DFT results

crystal	space group	functional	theoretical band gap E_g [eV]
monoclinic calcium lanthanum zirconium oxide (CaLa2ZrO6)	P2_1/c, monoclinic	HSE	6.16
B1 magnesium sulphide	-	HSE	3.80
tetragonal calcium protactinium hafnium oxide (CaPa2HfO8)	P-42m, tetragonal	r²SCAN	3.35
Lu2Zr5O13	I-4m2	HSE	4.36
triclinic Mg8Be8PbSn15P32	P1, triclinic	r2SCANh	0.91
orthorhombic BeSiAs2	Pna2_1, orthorhombic	HSE06 with spin-orbit coupling	1.44
BaSi	P212121	r²SCAN	0.18
triclinic K16B8O21	P1, triclinic	HSE	5.28